[PBEsol] Cu1 Mn3 Zn4 (Cmmm, #65), +1.2% [010]/[001] shear strain: mean nearest-neighbour distance = 2.565 angstrom, smallest first-neighbour distance of copper = 2.549 angstrom, longest Cu–X distance (X = first-shell neighbor) = 2.747 angstrom
[PBE] MoWO6 (P4/mmm), +1.5% biaxial strain in the (001) plane, other dimensions held: mean nearest-neighbour distance = 1.926 angstrom, smallest first-neighbour distance of oxygen = 1.913 angstrom, longest O–X distance (X = first-shell neighbor) = 1.945 angstrom
[PBE] Cd3ZnSe2Te2 (P3m1), -4.5% uniaxial strain along [0001], other dimensions held: mean nearest-neighbour distance = 2.638 angstrom, smallest first-neighbour distance of zinc = 2.441 angstrom, longest Zn–X distance (X = first-shell neighbor) = 2.624 angstrom
[PBEsol] Bi1 Ca1 La1 (I4/mmm, #139), fixed SrCaBi cell: mean nearest-neighbour distance = 3.290 angstrom, average La-site bond length (8 nearest neighbors) = 3.460 angstrom
[PBEsol] In1 Na1 O8 W2 (P2, #3), fixed CuInW2O8 cell: mean nearest-neighbour distance = 1.890 angstrom, average Na-site bond length (6 nearest neighbors) = 2.239 angstrom
[rVV10] ordered W0.5Mo0.5STe (P-6m2, #187), under biaxial strain of +1.6% in the (0001) plane, other dimensions fixed: mean nearest-neighbour distance = 2.624 angstrom, smallest first-neighbour distance of tungsten = 2.749 angstrom, longest W–X distance (X = first-shell neighbor) = 2.749 angstrom
[PBE] ordered VTa0.5Nb0.5O4 (C2/m, #12), uniaxial ε_[100] = +3%, ε⊥ = 0: mean nearest-neighbour distance = 2.014 angstrom, smallest first-neighbour distance of niobium = 2.021 angstrom, longest Nb–X distance (X = first-shell neighbor) = 2.027 angstrom
[PBEsol] Ru4CoNiAl6 (Cmmm), +2% biaxial strain in the (001) plane, other dimensions held: mean nearest-neighbour distance = 2.553 angstrom, smallest first-neighbour distance of nickel = 2.587 angstrom, longest Ni–X distance (X = first-shell neighbor) = 2.993 angstrom
[r²SCAN+rVV10] Ga3 Ge1 In1 Te7 (P3m1, #156), fixed GeBiGa3Te7 cell: mean nearest-neighbour distance = 2.818 angstrom, average In-site bond length (6 nearest neighbors) = 2.974 angstrom
[LDA] As1 Br1 Zr1, atomically thin sheet, in-plane uniaxial ε = +2.4%, ⊥ shortest lattice translation: mean nearest-neighbour distance = 2.657 angstrom, z_max − z_min of the atomic positions = 3.188 angstrom, smallest first-neighbour distance of zirconium = 2.573 angstrom, longest Zr–X distance (X = first-shell neighbor) = 2.859 angstrom, in-plane strain perpendicular to the loading direction = -0.452 %
[PBE] Ba3 Nb2 O9 Sr1 (P-3m1, #164), under biaxial strain of +3% in the (0001) plane, other dimensions fixed: mean nearest-neighbour distance = 2.204 angstrom, smallest first-neighbour distance of strontium = 2.487 angstrom, longest Sr–X distance (X = first-shell neighbor) = 2.487 angstrom
[r2SCAN] B1 Sb1, atomically thin sheet: mean nearest-neighbour distance = 2.148 angstrom, z_max − z_min of the atomic positions = 0.000 angstrom, a-axis length = 3.721 angstrom, average Sb-site bond length (3 nearest neighbors) = 2.148 angstrom
[r2SCAN] tetragonal perovskite SrRuO3 (I4/mcm, #140), uniaxial ε_[100] = +2.4%, ε⊥ = 0: mean nearest-neighbour distance = 2.118 angstrom, smallest first-neighbour distance of ruthenium = 1.998 angstrom, longest Ru–X distance (X = first-shell neighbor) = 2.005 angstrom
[PBE] ordered AlIn0.5Ga0.5O3 (P-3m1, #164), under biaxial strain of +1.6% in the (0001) plane, other dimensions fixed: mean nearest-neighbour distance = 1.952 angstrom, smallest first-neighbour distance of gallium = 2.110 angstrom, longest Ga–X distance (X = first-shell neighbor) = 2.110 angstrom
[PBE] Ga2 In1 N3 (Cm, #8), under biaxial strain of +2% in the (100) plane, other dimensions fixed: mean nearest-neighbour distance = 2.020 angstrom, smallest first-neighbour distance of gallium = 1.966 angstrom, longest Ga–X distance (X = first-shell neighbor) = 2.077 angstrom
[PBEsol] Al1 O6 Sr2 Ta1 (P4/mmm, #123), uniaxial ε_[100] = +1%, ε⊥ = 0: mean nearest-neighbour distance = 2.082 angstrom, smallest first-neighbour distance of strontium = 2.582 angstrom, longest Sr–X distance (X = first-shell neighbor) = 2.971 angstrom
[PBE] ordered MgSn0.5Si0.5O3 (R3, #146), under biaxial strain of +2.25% in the (10-10) plane, other dimensions fixed: mean nearest-neighbour distance = 1.914 angstrom, smallest first-neighbour distance of magnesium = 2.038 angstrom, longest Mg–X distance (X = first-shell neighbor) = 2.366 angstrom
[PBEsol] In2 Te3, atomically thin sheet, fixed Sb2Te3 cell: mean nearest-neighbour distance = 2.914 angstrom, z_max − z_min of the atomic positions = 6.917 angstrom, average In-site bond length (6 nearest neighbors) = 2.996 angstrom
[PBE] Co2 Cr1 Fe3 O8 (R-3m, #166), under biaxial strain of +1.5% in the (0001) plane, other dimensions fixed: mean nearest-neighbour distance = 1.955 angstrom, smallest first-neighbour distance of iron = 2.043 angstrom, longest Fe–X distance (X = first-shell neighbor) = 2.071 angstrom
[PBE] Co1 Pt2 Si6 (I4/mmm, #139), fixed CoNi2Si6 cell: mean nearest-neighbour distance = 2.309 angstrom, average Pt-site bond length (8 nearest neighbors) = 2.380 angstrom
[PBEsol] Al1 Cu1 (R-3m, #166), uniaxial ε_[0001] = +2.4%, ε⊥ = 0: mean nearest-neighbour distance = 2.620 angstrom, smallest first-neighbour distance of aluminum = 2.620 angstrom, longest Al–X distance (X = first-shell neighbor) = 2.750 angstrom
[PBEsol] ordered In0.5Al0.5GaAsBi (Pm, #6), +2.4% [001]/[010] shear strain: mean nearest-neighbour distance = 2.552 angstrom, smallest first-neighbour distance of aluminum = 2.474 angstrom, longest Al–X distance (X = first-shell neighbor) = 2.735 angstrom
[r2SCAN] ordered Hf0.5Zr0.5VSi2 (Pmm2, #25), fixed HfZrTi2Si4 cell: mean nearest-neighbour distance = 2.583 angstrom, average V-site bond length (10 nearest neighbors) = 2.728 angstrom
[PBE] ordered Mg0.25Zn0.75Te (P3m1, #156), fixed CdZn3Te4 cell: mean nearest-neighbour distance = 2.706 angstrom, average Mg-site bond length (4 nearest neighbors) = 2.788 angstrom
[PBEsol] Co1 Ge2 Ni1 Si2 (R-3m, #166), +1.12% [1-100]/[0001] shear strain: mean nearest-neighbour distance = 2.344 angstrom, smallest first-neighbour distance of germanium = 2.328 angstrom, longest Ge–X distance (X = first-shell neighbor) = 2.398 angstrom
[r2SCAN] O1 Sn1, atomically thin sheet, -1.5% uniaxial strain along the shortest lattice vector: mean nearest-neighbour distance = 2.217 angstrom, z_max − z_min of the atomic positions = 2.354 angstrom, smallest first-neighbour distance of oxygen = 2.217 angstrom, longest O–X distance (X = first-shell neighbor) = 2.234 angstrom, in-plane strain perpendicular to the loading direction = 1.483 %
[PBE] C1 Si6 Sn5 (Cm, #8), uniaxial ε_[100] = +2.4%, ε⊥ = 0: mean nearest-neighbour distance = 2.366 angstrom, smallest first-neighbour distance of tin = 2.347 angstrom, longest Sn–X distance (X = first-shell neighbor) = 3.325 angstrom
[PBE] Al3 Co2 Cu1 Ru2 (P2/m, #10), under biaxial strain of +3% in the (001) plane, other dimensions fixed: mean nearest-neighbour distance = 2.563 angstrom, smallest first-neighbour distance of cobalt = 2.547 angstrom, longest Co–X distance (X = first-shell neighbor) = 2.594 angstrom
[PBEsol] Cd2 Hg1 S6 Zn3 (P3m1, #156), fixed Cd2HgZn3Se6 cell: mean nearest-neighbour distance = 2.502 angstrom, average S-site bond length (4 nearest neighbors) = 2.547 angstrom
[r2SCAN] TaNbC2 (P-6), +2.4% biaxial strain in the (0001) plane, other dimensions held: mean nearest-neighbour distance = 2.195 angstrom, smallest first-neighbour distance of tantalum = 2.221 angstrom, longest Ta–X distance (X = first-shell neighbor) = 2.252 angstrom
[PBEsol] Mn1 Ni6 Pt1 (P4/mmm, #123), fixed MnFeNi6 cell: mean nearest-neighbour distance = 2.442 angstrom, average Pt-site bond length (12 nearest neighbors) = 2.506 angstrom
[r2SCAN] Al1 La2 O6 Y1 (C2/m, #12), fixed La2ScAlO6 cell: mean nearest-neighbour distance = 1.988 angstrom, average Y-site bond length (6 nearest neighbors) = 2.159 angstrom